DFT results

A phosphorus-for-oxygen substitution (site 1 of 4) in B4 O7 Pb1 (Pmn21) (1 in 28) was studied in hybrid DFT (HSE06), where its calculated max. energy gap near E_F equals 1.702 eV, its calculated HOMO-LUMO gap equals 1.702 eV, its total magnetic moment per cell equals 1 μ_B and its highest spin moment of any atom equals 0.311 μ_B.
Within hybrid DFT (HSE06), a lead-for-antimony substitution in a sheet of Sb2 Te3 (12.5% Pb) is found to have a calculated max. energy gap near E_F of 0.959 eV and a calculated HOMO-LUMO gap of 0.000 eV.